First-principles data

Q: What does r²SCAN ΔSCF on r²SCAN+rVV10 geometries give for an F atom (bonded to B, and to Hf of the surface) of intact adsorbed BF3 on fluorinated monoclinic HfO2(-111), with 18.3 F per nm² (coverage 0.76 per nm²) (remark: not checked against measurements; the surface is metastable, as it has a lower form; a bond of the surface opens)?
A: The E_B(F 1s) − E_B(F 1s, F bonded to B in BF3 gas) is -1.42 eV, the initial-state component of the F 1s binding energy shift with respect to F bound to B in gaseous BF3 is 0.76 eV and the final-state contribution to the F 1s core-level shift relative to F bonded to B in gas-phase BF3 is -2.18 eV.